Calculated properties

wurtzite GaN [P63mc], Li on Ga's site next to O on N's site, charge +1, spin 1, about C1 symmetry, nucleus: Ga with 4 N at 1.93 to 1.95 Å, 1.95 Å from the atom with the most spin, the highest in isotropic coupling's size of 3 such
functional: HSE
remark: the isotropic part lacks core polarization
isotropic ⁶⁹Ga hyperfine coupling a: -55.8 MHz
axial ⁶⁹Ga hyperfine coupling b (A∥ = a + 2b): 1.46 MHz